| compound | space group | functional | mean atomic volume [Å^3/atom] |
|---|---|---|---|
| CdBa2Ge2O7 | P-421m | r²SCAN | 17.3 |
| In3YTe4 | R-3m | r2SCAN+rVV10 | 31.6 |
| YPt8Ag3 | R3m | r²SCAN | 17.5 |
| Sr2Ir2Si2B | C2/m | r²SCAN | 20.4 |
| Pu3Na4SbS8 | R-3m | r²SCAN | 23.6 |
| Th2CeCa3As6 | C2/m | r2SCAN+rVV10 | 26.9 |
| Bi2IrZr4 | I4/mcm | r²SCAN | 24.1 |
| Sc6Sb2P | P-62m | r²SCAN | 21.5 |
| Ni12ZnGe3 | P4/mmm | r²SCAN | 11.0 |
| GaTa2F11 | Ibam | r²SCAN | 16.9 |
| RhBaGe | P4/nmm | r2SCAN+rVV10 | 28.2 |
| Zn4BaGe3 | P4/mmm | r²SCAN | 20.0 |